compound  space group  theory  density [g/cm³]  mean distance to the nearest neighbour [Å]  lattice constant a [Å]  lattice constant b [Å]  lattice constant c [Å]  β of the conventional cell [°]
TiNb5  C2/m  DFT (r2SCAN)  7.941  2.807  9.862  4.633  5.789  125.9